Computed values

Calculations on the reaction CCHCHCHCHC* → CCHCHCCHC* + H* on Ru(0001) with harmonic transition-state theory on optB88-vdW//rev-vdW-DF2 (remark: the same calculation in rev-vdW-DF2 missed its lab check on barriers) yield a log₁₀ of the forward rate constant kf (s⁻¹) at 200 °C of 8.3, a log₁₀ of the forward rate constant kf (s⁻¹) at 300 °C of 9.2, a log₁₀ of the forward rate constant kf (s⁻¹) at 400 °C of 9.8 and a 300 °C reverse rate constant per site at unit coverages, log10(k/s⁻¹) of 6.0.